At the r2SCAN+rVV10 level, AuSe3SnY (Pnma, no. 62) shows a ⟨V_Bader⟩(Y) of 15.3 Å³, a ⟨V_Bader⟩(Au) of 27.0 Å³, a ⟨V_Bader⟩(Sn) of 22.7 Å³ and a ⟨V_Bader⟩(Se) of 30.9 Å³.

At the r2SCAN+U level, NpO8Se2Sr (P-1, no. 2) shows a ⟨V_Bader⟩(Sr) of 16.7 Å³, a ⟨V_Bader⟩(Np) of 14.6 Å³, a ⟨V_Bader⟩(Se) of 17.0 Å³ and a ⟨V_Bader⟩(O) of 16.4 Å³.

At the r2SCAN level, GaLa2 (Pnma, no. 62) shows a ⟨V_Bader⟩(La) of 27.6 Å³ and a ⟨V_Bader⟩(Ga) of 33.4 Å³.

According to r2SCAN, layered perovskite K2La2O10Ti3 has a ⟨V_Bader⟩(K) of 18.7 Å³, a ⟨V_Bader⟩(La) of 17.4 Å³, a ⟨V_Bader⟩(Ti) of 6.8 Å³ and a ⟨V_Bader⟩(O) of 13.1 Å³.

At the r2SCAN level, CeCo2GeN (Cmcm) shows a ⟨V_Bader⟩(Ce) of 17.5 Å³, a ⟨V_Bader⟩(Co) of 12.2 Å³, a ⟨V_Bader⟩(Ge) of 16.0 Å³ and a ⟨V_Bader⟩(N) of 11.3 Å³.

At the r2SCAN level, B5F3O7Pb (Cmc2_1, no. 36) shows a ⟨V_Bader⟩(Pb) of 20.4 Å³, a ⟨V_Bader⟩(B) of 1.3 Å³, a ⟨V_Bader⟩(O) of 14.9 Å³ and a ⟨V_Bader⟩(F) of 15.5 Å³.

At the r2SCAN+rVV10 level, BaSbSc (P4/nmm, no. 129) shows a ⟨V_Bader⟩(Ba) of 32.7 Å³, a ⟨V_Bader⟩(Sc) of 16.7 Å³ and a ⟨V_Bader⟩(Sb) of 48.6 Å³.

At the r2SCAN+rVV10 level, C8H16Au2N8Ni (C2/m, no. 12) shows a ⟨V_Bader⟩(Ni) of 9.1 Å³, a ⟨V_Bader⟩(Au) of 26.2 Å³, a ⟨V_Bader⟩(C) of 9.8 Å³, a ⟨V_Bader⟩(N) of 16.5 Å³ and a ⟨V_Bader⟩(H) of 5.2 Å³.